* Ga(NH2)F2 + NH3 → Ga(NH2)2F + HF (gas-phase protonolysis): CCSD(T)//ωB97X-D3(BJ) reaction enthalpy at 298 K 37.3 kJ/mol
* third transition state in the aqueous cleavage of the Si-O bond of Si(OH)3-OSi(NH2)3 (a cluster model of silicon oxynitride) by water, 3 further explicit waters, in pure water, associative path; at this point: Si-O breaks: ωB97M-V/SMD//B3LYP-D4 Si-O Wiberg bond order (bond to the leaving group) 0.26, intrinsic atomic orbital charge on the central Si 1.88 e, intrinsic atomic orbital charge on the leaving O -1.04 e